According to r2SCAN molecular dynamics, one impact of a neutral 8 eV He atom on clean W(100) surface (incident along the normal, on a line that passes 0.93 Å from W at the top and 1.44 Å from W 1.5 Å below the top, slab at 0 K, depths below the host's highest atom, negative above it) (remark: one trajectory, not a mean) has a kinetic energy of the slab (at 0.7 fs) of 0.00 eV, a kinetic energy of the slab (at 4 fs) of 0.00 eV, a kinetic energy of the slab (at 7.3 fs) of 0.00 eV, a kinetic energy of the slab (at 10.7 fs) of 0.00 eV, a kinetic energy of the slab (at 14.7 fs) of 0.07 eV and a kinetic energy of the slab (at 15.4 fs) of 0.11 eV.